Computed values

At the r²SCAN+rVV10 shifted to the HSE06 gap level, LaGaSe3 (space group C2/m) shows a long-wavelength refractive index of 2.73, an ε$_{inf}$ of 7.47, a refractive index at a wavelength of 589 nm of 3.02, an optical anisotropy Δn in the long-wavelength limit of 0.142, a 589 nm birefringence of 0.192 and a direct absorption onset at α = 1 μm⁻¹ of 2.44 eV.

According to r²SCAN+rVV10 shifted to the HSE06 gap, C$_{6}$H$_{4}$BF$_{3}$N$_{2}$Se (space group No. 2) has a long-wavelength refractive index of 1.91, an ε$_{inf}$ of 3.64, a refractive index at a wavelength of 589 nm of 2.06, an optical anisotropy Δn in the long-wavelength limit of 0.736, a 589 nm birefringence of 0.969 and an Abbe number of 6.0.

At the r²SCAN+rVV10 shifted to the HSE06 gap level, BaCl$_{9}$Cs$_{3}$Sr$_{2}$ (space group No. 164) shows a long-wavelength refractive index of 1.59, an ε$_{inf}$ of 2.54, a refractive index at a wavelength of 589 nm of 1.61, an optical anisotropy Δn in the long-wavelength limit of 0.007, a 589 nm birefringence of 0.008 and an Abbe number of 46.

At the r²SCAN+rVV10 shifted to the HSE06 gap level, ordered Hg$_{0.5}$Cd$_{0.5}$Te (space group No. 60) shows a long-wavelength refractive index of 2.96, an ε$_{inf}$ of 8.79, a refractive index at a wavelength of 589 nm of 3.49, an optical anisotropy Δn in the long-wavelength limit of 0.361, a 589 nm birefringence of 0.591 and a direct absorption onset at α = 1 μm⁻¹ of 2.13 eV.

At the r²SCAN+rVV10 shifted to the HSE06 gap level, Ag$_{2}$BaGeS$_{2}$Se$_{2}$ (space group No. 5) shows a long-wavelength refractive index of 2.54, an ε$_{inf}$ of 6.44, a refractive index at a wavelength of 589 nm of 2.74, an optical anisotropy Δn in the long-wavelength limit of 0.169, a 589 nm birefringence of 0.232 and a direct absorption onset at α = 1 μm⁻¹ of 2.56 eV.

According to r²SCAN shifted to the HSE06 gap, NaScIn₂F₆ (space group #160) has a long-wavelength refractive index of 1.80, an ε$_{inf}$ of 3.23, a refractive index at a wavelength of 589 nm of 1.86, an optical anisotropy Δn in the long-wavelength limit of 0.002, a 589 nm birefringence of 0.004 and an Abbe number of 19.

According to r²SCAN+rVV10 shifted to the HSE06 gap, Cs$_{3}$La$_{2}$PuTe$_{6}$ (space group No. 12) has a long-wavelength refractive index of 2.29, an ε$_{inf}$ of 5.25, a refractive index at a wavelength of 589 nm of 2.46, an optical anisotropy Δn in the long-wavelength limit of 0.121, a 589 nm birefringence of 0.189 and a direct absorption onset at α = 1 μm⁻¹ of 2.44 eV.

At the r²SCAN+U shifted to the HSE06 gap level, Na2NiO3 (space group Fddd) shows a long-wavelength refractive index of 2.46, an ε$_{inf}$ of 6.07, a refractive index at a wavelength of 589 nm of 2.79, an optical anisotropy Δn in the long-wavelength limit of 0.202, a 589 nm birefringence of 0.289 and a direct absorption onset at α = 1 μm⁻¹ of 2.73 eV.

According to r²SCAN+U+rVV10 shifted to the HSE06 gap, FeO$_{6}$Se$_{2}$Tl$_{2}$ (space group No. 12) has a long-wavelength refractive index of 2.23, an ε$_{inf}$ of 4.95, a refractive index at a wavelength of 589 nm of 2.34, an optical anisotropy Δn in the long-wavelength limit of 0.156, a 589 nm birefringence of 0.190 and a direct absorption onset at α = 1 μm⁻¹ of 2.89 eV.

According to r²SCAN shifted to the HSE06 gap, Ge$_{2}$Mg$_{6}$Si (space group No. 71) has a long-wavelength refractive index of 3.61, an ε$_{inf}$ of 13.1, a refractive index at a wavelength of 589 nm of 4.74, an optical anisotropy Δn in the long-wavelength limit of 0.002, a 589 nm birefringence of 0.015 and a direct absorption onset at α = 1 μm⁻¹ of 2.08 eV.

According to r²SCAN+rVV10 shifted to the HSE06 gap, RaBiBS4 (space group C2/m) has a long-wavelength refractive index of 2.49, an ε$_{inf}$ of 6.18, a refractive index at a wavelength of 589 nm of 2.68, an optical anisotropy Δn in the long-wavelength limit of 0.396, a 589 nm birefringence of 0.568 and an Abbe number of 8.9.

According to r²SCAN+rVV10 shifted to the HSE06 gap, Ba6Bi3As (space group P21/c) has a long-wavelength refractive index of 2.97, an ε$_{inf}$ of 8.84, a refractive index at a wavelength of 589 nm of 3.75, an optical anisotropy Δn in the long-wavelength limit of 0.096, a 589 nm birefringence of 0.227 and a direct absorption onset at α = 1 μm⁻¹ of 1.13 eV.

According to r²SCAN+U shifted to the HSE06 gap, CrGe$_{2}$NaO$_{6}$ pyroxene has a long-wavelength refractive index of 1.81, an ε$_{inf}$ of 3.29, a refractive index at a wavelength of 589 nm of 1.84, an optical anisotropy Δn in the long-wavelength limit of 0.033, a 589 nm birefringence of 0.036 and an Abbe number of 41.

According to r²SCAN+U shifted to the HSE06 gap, CrO$_{6}$UY (space group No. 163) has a long-wavelength refractive index of 2.10, an ε$_{inf}$ of 4.43, a refractive index at a wavelength of 589 nm of 2.17, an optical anisotropy Δn in the long-wavelength limit of 0.169, a 589 nm birefringence of 0.190 and an Abbe number of 24.

According to r²SCAN+rVV10 shifted to the HSE06 gap, Cs4Na2BiAs (space group P-6m2) has a long-wavelength refractive index of 2.74, an ε$_{inf}$ of 7.49, a refractive index at a wavelength of 589 nm of 3.03, an optical anisotropy Δn in the long-wavelength limit of 0.123, a 589 nm birefringence of 0.346 and a direct absorption onset at α = 1 μm⁻¹ of 1.07 eV.

According to r²SCAN shifted to the HSE06 gap, As$_{2}$Cu$_{2}$KNa$_{3}$ (space group No. 6) has a long-wavelength refractive index of 2.77, an ε$_{inf}$ of 7.68, a refractive index at a wavelength of 589 nm of 3.88, an optical anisotropy Δn in the long-wavelength limit of 0.681, a 589 nm birefringence of 2.602 and a direct absorption onset at α = 1 μm⁻¹ of 1.73 eV.